Task: estimate the DFT (r2SCAN) result for the F5 Rb2 Ti1(010) surface (space group Immm, #71) (12.6 Å film).
Answer: electronic density of states near the Fermi level (within about 0.2 eV) 0.145 states/eV per atom, spin polarisation of the electronic states near the Fermi level 100 % and maximum site-projected spin moment 0.857 μB

Q: What does hybrid DFT (HSE06) give for NiAs-type VS?
A: The electronic density of states near the Fermi level (within about 0.4 eV) is 0.540 states/eV per atom.

Task: estimate the SCAN+rVV10 result for Cd substituting for Pd (site 2 of 2) in D022 TaPd3 (space group I4/mmm) (1 in 27).
Answer: electronic density of states near the Fermi level (within about 0.4 eV) 0.385 states/eV per atom

Q: What does hybrid DFT (HSE06) give for a neutral Ga interstitial (Ga_i) in Ga6 N8 Sn1 Zn1 (space group Pm, #6) (32-atom cell)?
A: The calculated largest gap near EF is 0.812 eV and the calculated energy gap between occupied and unoccupied states is 0.000 eV.

Task: estimate the PET-OMat-S (machine-learned potential) result for As2 Ga5 N2 P1 (space group R3m, #160).
Answer: lowest optical-branch frequency at the BZ center (negative for an imaginary mode) 44.57 cm^-1

Task: estimate the DFT (LDA) result for Hg substituting for Cu in MgCu2SiSe4 (space group Pmn21) (1 in 8).
Answer: calculated largest gap near EF 0.570 eV and calculated energy gap between occupied and unoccupied states 0.000 eV

Q: What does MACE-MPA-0 (machine-learned potential) give for Br1 Cl1 Li4 O1 (space group Cmcm, #63)?
A: The Hill shear modulus is 14.99 GPa, the Young's modulus (Voigt–Reuss–Hill average) is 40.01 GPa, the largest normal-mode wavenumber at the simulation cell's Brillouin-zone center is 577.4 cm^-1, the Li4OBr2–Li4OCl2 mixing energy (I4/mmm endmembers as reference) is 3.170 meV per atom, the Poisson's ratio (Hill) is 0.334 and the polycrystalline P-wave velocity is 4.841 km s⁻¹.

Task: estimate the DFT (r2SCAN) result for Ag3 Ti1 Zn12 (space group P4/mmm, #123).
Answer: lattice parameter a 3.998 Å and cell length c 14.80 Å

Q: What does r2SCAN-L give for Rh2 Ti1 (space group Pnma, #62)?
A: The electronic density of states near the Fermi level (within about 0.4 eV) is 0.602 states/eV per atom.

Q: What does DFT-PBEsol give for Rb substituting for Ba in Ba2CaReO6 (space group Fm-3m) (1 in 8)?
A: The electronic density of states near the Fermi level (within about 0.4 eV) is 0.387 states/eV per atom.

Q: What does hybrid DFT (HSE06) give for cubic perovskite BaNbO3?
A: The electronic density of states near the Fermi level (within about 0.4 eV) is 0.209 states/eV per atom.

Q: What does DFT (r2SCAN) give for a neutral O interstitial in Co9B2Ge4 (space group I-42m) (30-atom cell)?
A: The greatest distance moved by any host atom is 0.316 Å.